Hf-substituted perovskite CaTiO3 (2 Hf on Ti sites per 8 formula units), one quasi-random structure, cell and atomic positions fully optimized | PBEsol (remark: not checked against measurements) | energy relative to 0.75 perovskite CaTiO3 + 0.25 perovskite CaHfO3 54.7 meV per formula unit